Si(110), with one H on each top Si atom, etch step (*Si)(*SiH)SiH2 + H(g) → (*SiH)SiH3 + *Si• (H• breaking the Si-Si back bond; once the site has reacted with 1 H2), 1.25 nm² cell
functional: r²SCAN+rVV10
zero-point correction to the reaction energy (from the separated reactants to the product): 0.19 eV

Si$_{0.5}$Ge$_{0.5}$(100)-(2×1):Cl (one Cl per dimer atom), etch step (*Ge)(*Si)GeCl2 + Cl2(g) → (*Ge)GeCl3 + *SiCl (Cl2 breaking the Ge-Si back bond; once the site has reacted with 1 Cl2), at the Ge that starts bonded to Cl at 2.18, Cl at 2.27, Si at 2.44 and Ge at 2.52 Å, whose 2.44 Å bond breaks, 1.22 nm² cell
functional: r²SCAN+rVV10
remark: includes the strain of a crowded layer; one random arrangement of the alloy
zero-point correction to the reaction energy (from the separated reactants to the product): 0.05 eV

clean Ge(001) 2×1, reaction 2 Bi (top layer) → Bi2(g) + a dimer vacancy (desorption of a group V dimer) at the two atoms of one dimer (bare Bi and bare Bi), 2.56 nm² slab cell
functional: r²SCAN+rVV10
zero-point correction to the reaction energy (to the separated products): -0.07 eV

clean Si(001)-2×1, strained by −1.5% in its plane, reaction P (second layer) + Si (top layer) → P (top layer) + Si (second layer) (direct exchange between the top two layers; the two bonded atoms swap places directly, with no adatom or vacancy to help), 2.29 nm² cell
functional: r²SCAN+rVV10
zero-point correction to the reaction energy: 0.01 eV

amorphous SiO$_2$ slab with 4.1 Si-bound CH$_3$ groups per nm² of surface, etch step (*O)3Si(CH3) + HF(g) + HF(g) → (*O)2SiF(CH3) + *OH + HF(g) (HF breaking the Si-O back bond, with a second HF as the proton's relay), at the silicon atom originally bound to oxygen at 1.62, 1.64 and 1.67 Å and to carbon at 1.85 Å, with the 1.62 Å bond being cleaved, 1.45 nm² slab model
functional: r²SCAN+rVV10
remark: may include the release of crowding strain; one patch of a glass that a learned potential made; one site of one small amorphous model
zero-point correction to the reaction energy (from the separated reactants to the separated products): 0.07 eV

fluorinated silicate glass (SiOF) containing 7 at.% F (Si$_{36}$F$_8$O$_{68}$ cell), reaction Si-F + HF → Si-F + HF of one molecule with one Si-F bond, at one 1.58 Å bond picked for a low transition state, with the attacked Si bonded to F at 1.58, O at 1.60, O at 1.61 and O at 1.61 Å, and the leaving F to Si at 1.58 Å, the 2nd of 2 such
functional: r²SCAN+rVV10
remark: the glass is a bond-switching model; an exchange, so it measures only a rearrangement of the glass
zero-point correction to the reaction energy (from the free gas and the empty glass, with the by-product removed to the gas): 0.00 eV

hydroxylated monoclinic HfO2(001), with 7.6 bridging OH per nm², etch step HBr(g) → Br (on 1 Hf) + H (on 1 O) (HBr splitting its H-Br bond, starting over Hf and O), 1.06 nm² cell
functional: r²SCAN+rVV10
zero-point correction to the reaction energy (from the separated reactants to the product): 0.15 eV

amorphous Si$_3$N$_4$ slab bearing 4.3 NH$_2$ and 4.3 NH per square nanometer of surface, etch step (*N)2(*NH)Si(NH2) + H2O(g) → (*N)(*NH)Si(NH2)(OH) + *NH (H2O breaking the Si-N back bond (to *N)), Si center with Si-N distances of 1.71, 1.71, 1.81 and 1.85 Å before reaction, 1.85 Å bond cleaved, 1.16 nm² simulation cell
functional: r²SCAN+rVV10
remark: its edge-sharing tetrahedra may be unusually reactive; one patch of a glass that a learned potential made; one site of one small amorphous model; the surface is metastable, as it has a lower form
zero-point correction to the reaction energy (from the separated reactants to the product): 0.15 eV

Al$_2$O$_3$ glass, reaction Al-O + HCl → Al-Cl + H-O of one molecule with one Al-O bond, single typical site: bond length 1.83 Å, Al under attack with 5 O neighbors, departing O with 3 Al neighbors and angles to the bond of 98° and 107°
functional: r²SCAN+rVV10
remark: a learned potential made the glass; other bonds change too; the molecule falls apart with no barrier; the attacked bond doesn't fully break
zero-point correction to the reaction energy (from the free gas and the empty glass): 0.17 eV